{"formula": "rhombohedral SrIn2P2", "sg": "#166", "xc": "PBEsol+D3(BJ)", "single-crystal elastic constant C33 [GPa]": 108.0, "single-crystal elastic constant C44 [GPa]": 31.28, "VRH Poisson's ratio": 0.255, "longitudinal sound speed in the polycrystalline material [km s⁻¹]": 4.631, "polycrystalline shear wave velocity [km s⁻¹]": 2.656, "Debye temperature derived from elastic moduli [K]": 299.7}
{"formula": "hexagonal ScNiZn4", "sg": "#187", "xc": "PBEsol", "single-crystal elastic constant C33 [GPa]": 227.2, "single-crystal elastic constant C44 [GPa]": 58.95, "orientationally averaged unscreened plasma frequency [eV]": 4.177, "intraband plasma frequency ωp (E ∥ ab) [eV]": 3.699, "ħω_p,c [eV]": 4.997, "(ρλ)_avg over directions [10⁻¹⁶ Ω m²]": 13.62}